Calculated properties

Zn2Ag3Mg2 (C2/m) | r2SCAN | zz component of the Mg electric-field-gradient tensor in its principal axis system 0.21 ×10²¹ V/m² | Mg quadrupolar asymmetry parameter ηQ 0.66 | absolute value of eQV_zz/h at the magnesium nucleus 0.994 MHz | Mg NQR frequency ν_NQR (highest line) 0.278 MHz | zz component of the Zn electric-field-gradient tensor in its principal axis system 0.80 ×10²¹ V/m² | Zn quadrupolar asymmetry parameter ηQ 0.21
MoNb3Te8 (Pm) | r²SCAN+rVV10 | zz component of the Mo electric-field-gradient tensor in its principal axis system -7.41 ×10²¹ V/m² | Mo quadrupolar asymmetry parameter ηQ 0.21 | absolute value of eQV_zz/h at the molybdenum nucleus 3.94 MHz | Mo NQR frequency ν_NQR (highest line) 1.17 MHz
La8P3S5 (R-3m) | r²SCAN+rVV10 | zz component of the P electric-field-gradient tensor in its principal axis system -0.40 ×10²¹ V/m² | P quadrupolar asymmetry parameter ηQ 0.63
Ni2EuAs2 (I4/mmm) | r2SCAN | zz component of the Eu electric-field-gradient tensor in its principal axis system -1.88 ×10²¹ V/m² | Eu quadrupolar asymmetry parameter ηQ 0.00 | absolute value of eQV_zz/h at the europium nucleus 41.0 MHz | Eu NQR frequency ν_NQR (highest line) 12.3 MHz | zz component of the Ni electric-field-gradient tensor in its principal axis system 1.41 ×10²¹ V/m² | Ni quadrupolar asymmetry parameter ηQ 0.00
GaNiLaN (P4/nmm) | r2SCAN | zz component of the N electric-field-gradient tensor in its principal axis system 1.50 ×10²¹ V/m² | N quadrupolar asymmetry parameter ηQ 0.00 | absolute value of eQV_zz/h at the nitrogen nucleus 0.740 MHz | N NQR frequency ν_NQR (highest line) 0.555 MHz
NiTi4S8 (R-3m) | r2SCAN | zz component of the Ni electric-field-gradient tensor in its principal axis system -3.01 ×10²¹ V/m² | Ni quadrupolar asymmetry parameter ηQ 0.00 | absolute value of eQV_zz/h at the nickel nucleus 11.8 MHz | Ni NQR frequency ν_NQR (highest line) 5.90 MHz
Cu3Mn4Y2C3 (C2/c) | r2SCAN | zz component of the Y electric-field-gradient tensor in its principal axis system 5.41 ×10²¹ V/m² | Y quadrupolar asymmetry parameter ηQ 0.56
Mn3SnCl8 (R-3m) | r²SCAN+U+rVV10 | zz component of the Mn electric-field-gradient tensor in its principal axis system 1.85 ×10²¹ V/m² | Mn quadrupolar asymmetry parameter ηQ 0.69 | absolute value of eQV_zz/h at the manganese nucleus 14.8 MHz | Mn NQR frequency ν_NQR (highest line) 4.11 MHz | zz component of the Sn electric-field-gradient tensor in its principal axis system 4.02 ×10²¹ V/m² | Sn quadrupolar asymmetry parameter ηQ 0.00
AlAg3Ca4 (Pmm2) | r2SCAN | zz component of the Al electric-field-gradient tensor in its principal axis system 2.08 ×10²¹ V/m² | Al quadrupolar asymmetry parameter ηQ 0.14 | absolute value of eQV_zz/h at the aluminum nucleus 7.36 MHz | Al NQR frequency ν_NQR (highest line) 2.20 MHz
C6H2Cl3I (P21/c) | r²SCAN+rVV10 | zz component of the I electric-field-gradient tensor in its principal axis system 121 ×10²¹ V/m² | I quadrupolar asymmetry parameter ηQ 0.11 | absolute value of eQV_zz/h at the iodine nucleus 2009 MHz | I NQR frequency ν_NQR (highest line) 601 MHz
Zr4FeGa (P4/mcc) | r2SCAN | zz component of the Ga electric-field-gradient tensor in its principal axis system 6.72 ×10²¹ V/m² | Ga quadrupolar asymmetry parameter ηQ 0.00 | absolute value of eQV_zz/h at the gallium nucleus 27.8 MHz | Ga NQR frequency ν_NQR (highest line) 13.9 MHz
Fr3Cu2Cl6 (I4/mmm) | r²SCAN+rVV10 | zz component of the Cu electric-field-gradient tensor in its principal axis system -10.8 ×10²¹ V/m² | Cu quadrupolar asymmetry parameter ηQ 0.19 | absolute value of eQV_zz/h at the copper nucleus 57.4 MHz | Cu NQR frequency ν_NQR (highest line) 28.9 MHz
AgSCl5 (Imma) | r²SCAN+rVV10 | zz component of the Ag electric-field-gradient tensor in its principal axis system -8.56 ×10²¹ V/m² | Ag quadrupolar asymmetry parameter ηQ 0.85 | zz component of the S electric-field-gradient tensor in its principal axis system -10.6 ×10²¹ V/m² | S quadrupolar asymmetry parameter ηQ 0.24 | absolute value of eQV_zz/h at the sulfur nucleus 17.8 MHz | S NQR frequency ν_NQR (highest line) 9.00 MHz
TaCrCo (Imma) | r2SCAN | zz component of the Ta electric-field-gradient tensor in its principal axis system -2.99 ×10²¹ V/m² | Ta quadrupolar asymmetry parameter ηQ 0.18 | absolute value of eQV_zz/h at the tantalum nucleus 229 MHz | Ta NQR frequency ν_NQR (highest line) 49.0 MHz | zz component of the Cr electric-field-gradient tensor in its principal axis system -1.77 ×10²¹ V/m² | Cr quadrupolar asymmetry parameter ηQ 0.68
Al12FeCr (Amm2) | r2SCAN | zz component of the Cr electric-field-gradient tensor in its principal axis system 0.95 ×10²¹ V/m² | Cr quadrupolar asymmetry parameter ηQ 0.42 | absolute value of eQV_zz/h at the chromium nucleus 3.43 MHz | Cr NQR frequency ν_NQR (highest line) 1.76 MHz | zz component of the Fe electric-field-gradient tensor in its principal axis system -1.91 ×10²¹ V/m² | Fe quadrupolar asymmetry parameter ηQ 0.67
In3CdMg4 (P4/mmm) | r2SCAN | zz component of the Cd electric-field-gradient tensor in its principal axis system -1.38 ×10²¹ V/m² | Cd quadrupolar asymmetry parameter ηQ 0.00
Tc2LaBa3O9 (P6_3/mmc) | r2SCAN | zz component of the La electric-field-gradient tensor in its principal axis system -9.26 ×10²¹ V/m² | La quadrupolar asymmetry parameter ηQ 0.00 | absolute value of eQV_zz/h at the lanthanum nucleus 46.1 MHz | La NQR frequency ν_NQR (highest line) 9.88 MHz | zz component of the Tc electric-field-gradient tensor in its principal axis system -2.41 ×10²¹ V/m² | Tc quadrupolar asymmetry parameter ηQ 0.00
Pd12MnY3 (P4/mmm) | r2SCAN | zz component of the Mn electric-field-gradient tensor in its principal axis system -0.42 ×10²¹ V/m² | Mn quadrupolar asymmetry parameter ηQ 0.00 | absolute value of eQV_zz/h at the manganese nucleus 3.38 MHz | Mn NQR frequency ν_NQR (highest line) 1.01 MHz
Ca2SnMoO6 (P21/c) | r2SCAN | zz component of the Mo electric-field-gradient tensor in its principal axis system -10.4 ×10²¹ V/m² | Mo quadrupolar asymmetry parameter ηQ 0.21 | absolute value of eQV_zz/h at the molybdenum nucleus 5.53 MHz | Mo NQR frequency ν_NQR (highest line) 1.64 MHz
Ga2PtIr (P4/mmm) | r2SCAN | zz component of the Ga electric-field-gradient tensor in its principal axis system -3.69 ×10²¹ V/m² | Ga quadrupolar asymmetry parameter ηQ 0.91 | absolute value of eQV_zz/h at the gallium nucleus 15.2 MHz | Ga NQR frequency ν_NQR (highest line) 8.62 MHz
Au2CaGe2 (I4/mmm) | r2SCAN | zz component of the Ca electric-field-gradient tensor in its principal axis system 2.74 ×10²¹ V/m² | Ca quadrupolar asymmetry parameter ηQ 0.00 | absolute value of eQV_zz/h at the calcium nucleus 2.70 MHz | Ca NQR frequency ν_NQR (highest line) 0.578 MHz | zz component of the Ge electric-field-gradient tensor in its principal axis system -7.45 ×10²¹ V/m² | Ge quadrupolar asymmetry parameter ηQ 0.00
Au4Mg2Ca (Immm) | r2SCAN | zz component of the Ca electric-field-gradient tensor in its principal axis system -1.78 ×10²¹ V/m² | Ca quadrupolar asymmetry parameter ηQ 0.68 | absolute value of eQV_zz/h at the calcium nucleus 1.76 MHz | Ca NQR frequency ν_NQR (highest line) 0.358 MHz | zz component of the Mg electric-field-gradient tensor in its principal axis system -0.28 ×10²¹ V/m² | Mg quadrupolar asymmetry parameter ηQ 0.48
VMnO4 (Pc) | r²SCAN+U | zz component of the Mn electric-field-gradient tensor in its principal axis system 2.34 ×10²¹ V/m² | Mn quadrupolar asymmetry parameter ηQ 0.87 | absolute value of eQV_zz/h at the manganese nucleus 18.6 MHz | Mn NQR frequency ν_NQR (highest line) 5.03 MHz | zz component of the V electric-field-gradient tensor in its principal axis system -6.64 ×10²¹ V/m² | V quadrupolar asymmetry parameter ηQ 0.93
Hf3CaRb2O8 (R3m) | r2SCAN | zz component of the Ca electric-field-gradient tensor in its principal axis system 5.14 ×10²¹ V/m² | Ca quadrupolar asymmetry parameter ηQ 0.00 | absolute value of eQV_zz/h at the calcium nucleus 5.07 MHz | Ca NQR frequency ν_NQR (highest line) 1.09 MHz | zz component of the Hf electric-field-gradient tensor in its principal axis system 33.3 ×10²¹ V/m² | Hf quadrupolar asymmetry parameter ηQ 0.21